First-principles data

crystal & case & theory & remark & nearest-neighbor Sr-N distance (charge state +3) [angstrom] & Sr off-site displacement, q = +3 [angstrom] & nearest-neighbor Sr-N distance (charge state 0) [angstrom] & Sr off-site displacement, q = 0 [angstrom] & nearest-neighbor Sr-N distance (charge state -1) [angstrom] & Sr off-site displacement, q = -1 [angstrom] \\
\hline
α-silicon nitride & Sr$_{\mathrm{Si}}$, on the 6c site with 4 N neighbours at a mean 1.74 Å & HSE06 & this charge state isn't settled & 2.46 & 2.08 & 2.39 & 2.19 & 2.40 & 2.20 \\